{"compound": "TiAuZnGa", "space_group": "#47", "system": "neutral gold vacancy (V_Au), 32-atom cell, from the pure elements", "method": "DFT (LDA)", "remark": "doubtful: it includes the strain energy of another functional's geometry", "energy of formation [eV]": 2.3}
{"compound": "TaCr3Al2C2", "space_group": "#156", "system": "neutral carbon vacancy (V_C) (next to 3 Cr and 3 Ta), 32-atom cell, from the pure elements", "method": "DFT (r2SCAN)", "energy of formation [eV]": 1.4}
{"compound": "La2Pd3InSn4", "space_group": "P-4m2", "system": "neutral Sn vacancy (site 2 of 3), 30-atom cell, from the pure elements", "method": "DFT (PBEsol)", "energy of formation [eV]": 2.1}
{"compound": "BaAuSn", "space_group": "#44", "system": "neutral gold vacancy (V_Au), 24-atom cell, from the pure elements", "method": "hybrid DFT (HSE06)", "remark": "doubtful: it includes the strain energy of another functional's geometry", "energy of formation [eV]": 1.3}
{"compound": "ordered Ga0.8Al0.2As0.2Sb0.8", "space_group": "#8", "system": "neutral gallium vacancy (V_Ga) (site 2 of 4), 30-atom cell, from the pure elements", "method": "LAK", "remark": "doubtful: it includes the strain energy of another functional's geometry", "energy of formation [eV]": 2.7}
{"compound": "Mg4STe3", "space_group": "Pmm2", "system": "neutral Mg vacancy (next to 4 Te), 32-atom cell, from the pure elements", "method": "AM05", "remark": "doubtful: it includes the strain energy of another functional's geometry", "energy of formation [eV]": 3.9}
{"compound": "ordered HfS0.25Se0.25Te1.5", "space_group": "#6", "system": "neutral hafnium vacancy (V_Hf) (site 4 of 4), 24-atom cell, from the pure elements", "method": "r2SCAN+D3(BJ)", "energy of formation [eV]": 3.9}
{"compound": "Rh3PtTe8", "space_group": "#12", "system": "neutral antisite rhodium on the tellurium sublattice (Rh_Te) (site 1 of 3), 36-atom cell, from the pure elements", "method": "DFT (r2SCAN)", "remark": "doubtful: the cell, or its vacuum, may be too small for this result", "energy of formation [eV]": 2.5}
{"compound": "YCo4Ni8", "space_group": "#12", "system": "neutral antisite yttrium on the cobalt sublattice (Y_Co), 26-atom cell, from the pure elements", "method": "DFT (PBEsol)", "energy of formation [eV]": 1.6}
{"compound": "Mg4Pd3In", "space_group": "#123", "system": "neutral antisite magnesium on the indium sublattice (Mg_In), 32-atom cell, from the pure elements", "method": "PET-MAD-S 1.6 (machine-learned potential)", "energy of formation [eV]": 0.3}
{"compound": "Zr2RuPd", "space_group": "#123", "system": "neutral antisite ruthenium on the zirconium sublattice (Ru_Zr), 32-atom cell, from the pure elements", "method": "hybrid DFT (HSE06)", "remark": "doubtful: it includes the strain energy of another functional's geometry", "energy of formation [eV]": 0.7}
{"compound": "Ru5Pt7", "space_group": "#8", "system": "neutral platinum vacancy (V_Pt) (site 4 of 7), 36-atom cell, Pt-rich", "method": "DFT (r2SCAN)", "energy of formation [eV]": 1.6}
{"compound": "Ca5InGa2", "space_group": "#69", "system": "neutral antisite calcium on the gallium sublattice (Ca_Ga), 32-atom cell, from the pure elements", "method": "DFT (PBEsol)", "energy of formation [eV]": 1.8}
{"compound": "ordered Sc0.4In0.2Al0.4N", "space_group": "#44", "system": "neutral antisite indium on the scandium sublattice (In_Sc) (site 2 of 2), 50-atom cell, from the pure elements", "method": "DFT (r2SCAN)", "energy of formation [eV]": 5.0}
{"compound": "Ti3MoSi4", "space_group": "#36", "system": "neutral boron interstitial (B_i), 32-atom cell, from the pure elements", "method": "DFT (PBEsol)", "energy of formation [eV]": 1.0}
{"compound": "Hf4TaC5", "space_group": "#166", "system": "neutral carbon vacancy (V_C) (site 1 of 3), 30-atom cell, from the pure elements", "method": "OFR2", "remark": "doubtful: it includes the strain energy of another functional's geometry", "energy of formation [eV]": 1.7}
{"compound": "Rb2NaP", "space_group": "#194", "system": "neutral phosphorus vacancy (V_P), 32-atom cell, from the pure elements", "method": "PET-OMat-S (machine-learned potential)", "energy of formation [eV]": 1.9}
{"compound": "MnIr2Co", "space_group": "P4/mmm", "system": "neutral Mn vacancy, 32-atom cell, from the pure elements", "method": "DFT (PBEsol)", "remark": "doubtful", "energy of formation [eV]": 2.5}
{"compound": "ordered KCaP0.5As0.5", "space_group": "#99", "system": "neutral hydrogen interstitial (H_i), 24-atom cell, from the pure elements", "method": "SOGGA", "remark": "doubtful: it includes the strain energy of another functional's geometry", "energy of formation [eV]": 1.1}
{"compound": "SnSCNF", "space_group": "#62", "system": "neutral tin vacancy (V_Sn), 40-atom cell, from the pure elements", "method": "hybrid DFT (HSE06)", "remark": "doubtful: it includes the strain energy of another functional's geometry", "energy of formation [eV]": 3.6}
{"compound": "Ca2Pt7GaSi3", "space_group": "#119", "system": "neutral platinum vacancy (V_Pt) (site 2 of 4), 26-atom cell, from the pure elements", "method": "SCAN+rVV10", "remark": "doubtful: it includes the strain energy of another functional's geometry", "energy of formation [eV]": 2.8}
{"compound": "HPbOI", "space_group": "C2/m", "system": "neutral F interstitial, 32-atom cell, from the pure elements", "method": "rVV10", "remark": "doubtful: the cell, or its vacuum, may be too small for this result", "energy of formation [eV]": -1.4}
{"compound": "NbW2MoCo8", "space_group": "#115", "system": "neutral cobalt vacancy (V_Co) (site 2 of 2), 24-atom cell, from the pure elements", "method": "DFT (r2SCAN)", "energy of formation [eV]": 1.8}
{"compound": "Zr5AlSb3", "space_group": "#193", "system": "neutral aluminum vacancy (V_Al), 36-atom cell, from the pure elements", "method": "r2SCAN+SOC", "remark": "doubtful: it includes the strain energy of another functional's geometry", "energy of formation [eV]": 1.3}
{"compound": "Au7AgGa2Sb2", "space_group": "#139", "system": "neutral gold vacancy (V_Au) (6-fold site), 24-atom cell, from the pure elements", "method": "PET-OMAD-S (machine-learned potential)", "energy of formation [eV]": 1.2}
{"compound": "BaPdP", "space_group": "#198", "system": "neutral phosphorus vacancy (V_P), 24-atom cell, from the pure elements", "method": "DFT (PBEsol)", "energy of formation [eV]": 3.0}
{"compound": "Hg7ZnSe3Te5", "space_group": "Cm", "system": "neutral Hg vacancy (site 2 of 7), 48-atom cell, from the pure elements", "method": "r2SCAN+SOC", "remark": "doubtful: it includes the strain energy of another functional's geometry", "energy of formation [eV]": 1.8}
{"compound": "Cd5ZnS6", "space_group": "#6", "system": "neutral sulfur vacancy (V_S) (site 4 of 6), 24-atom cell, from the pure elements", "method": "PET-OMat-S+D3(BJ) (machine-learned potential)", "energy of formation [eV]": 3.0}
{"compound": "FeCoGaSi", "space_group": "#216", "system": "neutral gallium vacancy (V_Ga), 32-atom cell, from the pure elements", "method": "WC", "remark": "doubtful: it includes the strain energy of another functional's geometry", "energy of formation [eV]": 0.7}
{"compound": "Sr2Zn4Ga3Ge", "space_group": "#21", "system": "neutral zinc vacancy (V_Zn) (site 2 of 3), 30-atom cell, from the pure elements", "method": "PET-OMAD-S (machine-learned potential)", "energy of formation [eV]": 1.2}
{"compound": "Ni8CuSn2Sb", "space_group": "#8", "system": "neutral copper vacancy (V_Cu), 48-atom cell, from the pure elements", "method": "MACE-MPA-0 (machine-learned potential)", "energy of formation [eV]": 0.4}
{"compound": "HfCuAl5", "space_group": "#123", "system": "neutral antisite copper on the hafnium sublattice (Cu_Hf), 28-atom cell, from the pure elements", "method": "optB88-vdW", "remark": "doubtful: it includes the strain energy of another functional's geometry", "energy of formation [eV]": 1.1}